Simulation summary

r2SCAN run on FeCo6 [R-3, rhombohedral] finished: formation energy = -0.05 eV/atom
r2SCAN+U run on Ba4FeTi2O10 [Cmce] finished: formation energy = -3.01 eV/atom